Computed values

diamond cubic elemental silicon in No. 227, C at a substitutional site neighboring a Si vacancy (C_Si–V_Si), charge -2, C1 but nearly Cs symmetry
functional: PBEsol at r2SCAN's lattice
remark: the ground state's spin is unsure
mean bond length d_C–Si from the defect C to its 3 nearest Si atoms (64-atom host supercell, 1×1×1 k-mesh): 1.876 Å